Computed values

At the LDA level, V substituting for Ta in TiTaNbC3 (P3m1) (1 in 4) shows an energy of substitution of 0.66 eV.
According to r2SCAN+rVV10, a boron atom occupying a germanium lattice site (B_Ge) in Si4GeC3 (P-43m, No. 215) (sublattice concentration 1/4) (remark: doubtful: it includes the strain energy of another functional's geometry) has an energy of substitution of -2.16 eV.
According to PBE+D3(BJ), arsenic on a lattice site (As_Ge) in 2H-Ge (sublattice concentration 1/36) has an energy of substitution of 0.46 eV.
According to r2SCAN, a copper atom occupying a tin lattice site (Cu_Sn) in alpha-SnO (P4/nmm, No. 129) (sublattice concentration 1/16) (remark: doubtful: it includes the strain energy of another functional's geometry) has an energy of substitution of 1.62 eV.
At the PBE level, an antimony atom occupying a tantalum lattice site (Sb_Ta) in TaWS3Se (P3m1, No. 156) (sublattice concentration 1/4) (remark: doubtful: it includes the strain energy of another functional's geometry) shows an energy of substitution of 4.83 eV.
According to PBE, a sulfur atom occupying an antimony lattice site (S_Sb) in AgCdSb (F-43m, No. 216) (sublattice concentration 1/8) (remark: doubtful) has an energy of substitution of 0.24 eV.
At the r2SCAN level, Li substituting for Au in LuAu3Al7 (R-3c) (1 in 12) shows an energy of substitution of 2.09 eV.
According to PET-OMAD-S (machine-learned potential), Hf substituting for Ti in ZrTiC2 (R-3m) (1 in 7) has an energy of substitution of -0.20 eV.
According to PBE, Pb substituting for Au (site 1 of 2) in Cs4AgAu3O4 (Fmm2) (1 in 9) (remark: doubtful: it includes the strain energy of another functional's geometry) has an energy of substitution of 0.82 eV.
According to PBEsol+D3, C substituting for N (site 4 of 4) in Sn3N4 (P31c) (1 in 16) (remark: doubtful: it includes the strain energy of another functional's geometry) has an energy of substitution of 3.30 eV.
According to PET-MAD-S 1.6 (machine-learned potential), a tungsten atom occupying a rhenium lattice site (W_Re) in cubic ReO3 (Pm-3m, No. 221) (sublattice concentration 1/8) has an energy of substitution of -2.05 eV.
According to r2SCAN+D4, an oxygen atom occupying a nitrogen lattice site (O_N) (next to 2 Al and 2 Ga) in GaAl2N3 (P2, No. 3) (sublattice concentration 1/12) (remark: doubtful: it includes the strain energy of another functional's geometry) has an energy of substitution of -0.28 eV.